Crystal; Symmetry; Case; Theory; Remark; Volume [Å³/atom]
monoclinic CuAg2C3N3Se2S; Cm; -; r²SCAN; -; 22.2
hexagonal VRu3; P6_3/mmc; -; r²SCAN; -; 13.4
BaEuRu2Ir2Ge4; C222; -; r²SCAN; -; 19.6
rhombohedral K3TaSeTe3; R3m; +2.4% uniaxial deformation along [1-100]; MACE-MPA-0 (machine-learned potential); -; 40.0
CrB-type yttrium monosilicide; Cmcm; -3% uniaxial deformation along [010]; WC; -; 20.6
hexagonal Sc2PBi; P6_3/mmc; under 1.5 GPa pressure; MACE-MPA-0 (machine-learned potential); -; 22.0
PbCdSe2; R-3m; +2% uniaxial strain along [0001]; PBEsol; -; 25.4
rhombohedral Re4S4Te3Se; R3m; -; PET-OMat-S (machine-learned potential); -; 21.1
tetragonal ScGa2AlN4; P-4m2; -2% biaxial strain parallel to (110); MACE-MPA-0 (machine-learned potential); -; 11.8
B2 PdAl; -; -1.2% biaxial strain parallel to (001); HISS; doubtful: the k-mesh, or the interpolation on it, may be too coarse; 14.1
orthorhombic ZnHg3S4; Amm2; -; HSE06; -; 25.6
SrGeN2O8; C2/m; -; PBEsol; -; 10.7
tetragonal Sc2HfCu; P4/mmm; -; LDA; -; 18.3
trigonal LaPbSbO6; P312; -; PET-MAD-S 1.6 (machine-learned potential); -; 14.9
cubic TaMo3; Fm-3m; -; r²SCAN; -; 16.1
tetragonal ZrTiFe2; P4/mmm; -; HSE06; -; 14.2